DFT results

Sn₃S₄Se₂, atomically thin sheet by PBEsol+D3 -> theoretical direct band gap 1.030 eV
C₉H₈ClNO₃ (P-1, no. 2), under 1.5 GPa by GW (G0W0@r2SCAN) -> theoretical direct band gap 5.547 eV
vanadium oxyphosphate (VPO₅) (P4/nmm, no. 129), initial space group P4/n by DSH -> theoretical direct band gap 4.619 eV
Li₂CuPS₄ (I-42m, no. 121) by rVV10+U -> theoretical direct band gap 2.063 eV